First-principles data

Compound & Space group & System & Functional & Remark & Result \\
\hline
MgMn2SnO6 & R3 & at 600 K & r2SCAN+U & - & ω at 50% κ$_{ph}$ accumulation (100 nm grains) 87 cm⁻¹; ω at 90% κ$_{ph}$ accumulation (100 nm grains) 231 cm⁻¹ \\
Ba$_{2}$ZnSb$_{2}$ & Ibam & - & r2SCAN+rVV10 & - & Δa/a$_{0}$ in percent at a ΔV/V$_{0}$ of 1% 0.34; percent change in lattice parameter b per 1% change in volume 0.33; axial strain ε$_{c}$ (%) at a volume strain of 1% 0.33 \\
Ba$_{2}$CrO$_{4}$ & P2$_{1}$/c & - & r2SCAN+U & - & max. phonon frequency 803 cm⁻¹; highest zone-center longitudinal optical phonon frequency 803 cm⁻¹; mean phonon frequency 278 cm⁻¹; Θ$_{D}$ from the first moment of the phonon DOS 534 K; largest phonon DOS gap 267 cm⁻¹; zero-point energy 51.8 meV per atom \\
enargite-type copper selenophosphate & - & - & r2SCAN+SOC & The undoped crystal's own electrons and holes change the coefficient by 10 μV/K or more up to 10¹⁹ per cm³ at 600 K and up to 10²⁰ at 900 K, and the second set's often at heavier doping and lower temperature too. Those values, of which some even have their sign reversed, hang on the gap, and on giving electrons and holes the same relaxation time. r2SCAN usually makes a gap too narrow. HSE06 gives these bands a gap of 1.02 eV & S$_{undoped}$(300 K) with DOS scattering -519 μV/K; S$_{undoped}$(600 K) with DOS scattering -262 μV/K; S$_{undoped}$(900 K) with DOS scattering -174 μV/K \\